compound; symmetry; system; functional; near-Fermi-level density of states (DOS, window half-width ≈ 0.4 eV) [states/eV per atom]
Mo3W4; #12; neutral W-site vacancy (V(W)) (next to 4 Mo and 4 W), simulation box of 28 atoms; GGA-PBEsol; 0.551